Simulation summary

## Ir(111), with a quarter layer of O in fcc hollows (2×2), surface Ir atom (bonded to 9 Ir, and to O of the adsorbate; 1.2 Å below the adsorbate-free surface's top heavy atom; one of 2 alike) beside reacted CF3COOH (split into C2F3O2 (on Ir) and H (on O)), coverage 0.98 per nm²
r2SCAN on r2SCAN+rVV10 geometries results
remark: other products may be lower
Bader charge of Ir (ground state): 0.18 e
Bader charge of Ir (with the core hole, counting its charge): 0.01 e
range of the initial-state Ir 4f7/2 shifts over the like atoms (highest less lowest): 0.17 eV